First-principles data

LiAsF6 in Fm-3m; r2SCAN+D3(BJ)-ATM; static relative permittivity: 4.9
NaTlS<sub>5</sub> in No. 8; r²SCAN; static relative permittivity: 10.8